Computed values

Compound, Symmetry, Case, Method, Remark, Result
one K atom on free-standing pristine monolayer 1T-HfS2, -, -, r2SCAN+rVV10, this method missed its lab check; may not be converged, energy relative to the free atom (at the transition state for passing through) 4.22 eV; energy relative to bulk K (at the transition state for passing through) 5.14 eV
CHCHC* → CHC* + CH* on Si-terminated TaSi2(10-12), -, -, RPBE//rev-vdW-DF2, not checked against measurements; the surface itself rearranges, reaction energy (each species adsorbed separately) 0.28 eV
OH⁻-mediated Hf–O bond scission in the HfO2 model cluster Hf(OH)3-OHf(OH)3 in water, -, "reactants plus 2 explicit H2O, etchant conc. 1 M, hydrolysis route", LC-ωPBE-D3(BJ)/SMD//B3LYP-D4, "this method missed its lab check; the change with temperature is unreliable; the metal has fewer neighbors than in many solids, so may react far more easily than its film; the metal may hold too few waters; ωB97M-V's barriers on metals are below measured ones; forms with a further bridge, which can be much lower, were left out", "log10 of the Eyring rate per bond in s⁻¹ (80 °C, 1 mol/L of etchant) 4.2"
reaction IrH(PF3)4(g) + SiH3N(CH3)2(g) → IrSi(s) + HN(CH3)2(g) + 4 PF3(g) + 3/2 H2(g), -, -, ωB97M-V with measured sublimation enthalpies and rev-vdW-DF2's formation energy of the solid, this method missed its lab check, reaction enthalpy at 298 K 1.23 eV
amorphous 1:1:2 indium-gallium-zinc oxide, -, "Zn atom (bonded to 4 O; 3.92 Å from the defect) at an O vacancy (charge +2; the missing O was bonded to 1 In, 1 Ga and 2 Zn; nearest metals Zn at 1.7 Å, In at 2.3 Å, Ga at 2.5 Å, Zn at 3.1 Å and Zn at 3.3 Å)", HSE06 on r2SCAN geometries, such values missed their lab check; a learned potential made the glass; includes a lasting rearrangement of the glass, quadrupole coupling C_Q of ⁶⁷Zn -14.7 MHz
the gas-phase oxidative addition Ir(C2H4)Cp + HI → IrH(C2H4)CpI, -, -, PW6B95-D3(BJ)//ωB97X-D3(BJ), the same calculation in ωB97M-V missed its lab check on transition metals' reaction enthalpies, reaction enthalpy at 298 K -222.8 kJ/mol
homogeneous gas reaction InF3 + H → InF2 + HF (abstraction by H), -, -, ωB97M-V//ωB97X-D3(BJ), -, Eckart tunneling factor at the highest transition state (100 °C) 1; Eckart tunneling factor at the highest transition state (200 °C) 1; Eckart tunneling factor at the highest transition state (300 °C) 1; Eckart tunneling factor at the highest transition state (400 °C) 1
4H-carborundum, P63mc, "Si-site Mg (Mg(Si)), 4H polytype, charge +1, spin 3/2, on the quasi-cubic site of Si, about C3v symmetry, nucleus: Si with 4 C at 1.88 to 1.89 Å, 2.93 Å from the atom with the most spin", r2SCAN on HSE06 geometries, -, net spin on the atom (in its Voronoi cell) -0.003 electrons
H-terminated Si0.5Ge0.5(100)-(2×1) (one H per dimer atom), -, "Cl atom (in Cl3Ge; bonded to Ge; one of 3 alike) of reacted GeCl4 (split into Cl3Ge (on Ge) and Cl (on Si)), θ = 0.82 nm⁻²", r2SCAN ΔSCF on r2SCAN+rVV10 geometries, not checked against measurements; one random arrangement of the alloy; other products may be lower, core-level Cl 2p3/2 binding-energy shift (relative to Cl bonded to Ge in gaseous GeCl4) -2.92 eV; initial-state part of the Cl 2p3/2 shift (relative to Cl bonded to Ge in gaseous GeCl4) -1.18 eV; final-state (screening) part of the Cl 2p3/2 shift (relative to Cl bonded to Ge in gaseous GeCl4) -1.74 eV
low-density a-InGaZnO4 (ρ = 4.75 g/cm³), -, "O atom (bonded to 1 In and 2 Ga at 1.89 to 2.12 Å), defect-free, melt-quenched sample 5", r2SCAN with semicore states, such values missed their lab check; a learned potential made the glass, quadrupole coupling C_Q of ¹⁷O 4.96 MHz
gaseous W(NtBu)2I2, -, -, PBE0-D3(BJ), -, dipole moment 3.69 D; HOMO energy -6.94 eV; computed HOMO-LUMO gap 4.58 eV; zero-point energy 669.7 kJ/mol; standard entropy at 298 K 600 J/(mol K); harmonic wavenumber of the strongest infrared band 1300 cm-1
rocksalt MgO with 8 Mg replaced by Sr in a supercell of 16 formula units, -, "single SQS, zero stress, space group P1, pseudocubic axes with a ≤ b ≤ c", PBEsol on r2SCAN+rVV10 geometries, not checked against measurements, mean Born effective charge of Sr along a 2.41 e; mean Born effective charge of Sr along b 2.41 e; mean Born effective charge of Sr along c 2.39 e; mean Born effective charge of Mg along a 1.97 e; mean Born effective charge of Mg along b 1.97 e; mean Born effective charge of Mg along c 1.92 e